Computed values

When monoclinic AlGa$_3$N$_2$P$_2$ (space group Cm) ([010] axis strained uniaxially by -0.8%) is calculated with PET-OMat-S (machine-learned potential), the energy relative to the unstrained cell is 0.600 meV/atom and the uniaxial stress, positive in tension is -1.468 GPa.
We ran PET-MAD-S 1.6 (machine-learned potential) on layered perovskite MoSr$_2$O$_4$ (space group I4/mmm) ([110] axis strained uniaxially by -2.4%) and found that its energy relative to the unstrained cell is 3.537 meV/atom and its uniaxial stress, positive in tension is -3.508 GPa.
We ran PBEsol on a sheet of Ge2SSe (+4% biaxial strain in its plane) and found that its energy relative to the unstrained cell is 21.48 meV/atom and its mean in-plane stress, positive in tension is 2.090 N/m.
We ran MACE-MPA-0 (machine-learned potential) on trigonal V$_5$HfCN$_5$ (space group P3m1) ((0001) in-plane biaxial strain of -2.4%) and found that its energy relative to the unstrained cell is 13.46 meV/atom and its mean in-plane stress, positive in tension is -9.753 GPa.
We ran MACE-MPA-0 (machine-learned potential) on cubic AlCoMnTa (space group F-43m) (under uniaxial strain of +1.5% in the [110] direction, other dimensions fixed) and found that its energy relative to the unstrained cell is 3.200 meV/atom and its uniaxial stress, positive in tension is 5.109 GPa.
When rhombohedral Ag$_4$SrPSb (space group R3m) ((0001) in-plane biaxial strain of -2%) is calculated with PET-OMat-S (machine-learned potential), the energy relative to the unstrained cell is 7.759 meV/atom and the mean in-plane stress, positive in tension is -2.878 GPa.
When tetragonal TiHfSr$_2$O$_6$ (space group P4/mmm) ((001) in-plane biaxial strain of +3%) is calculated with PBE, the energy relative to the unstrained cell is 24.30 meV/atom and the mean in-plane stress, positive in tension is 9.418 GPa.
We ran r²SCAN on cubic K$_2$SeBr$_6$ (space group Fm-3m) ([110] axis strained uniaxially by +0.5%) and found that its energy relative to the unstrained cell is 0.040 meV/atom and its uniaxial stress, positive in tension is 0.096 GPa.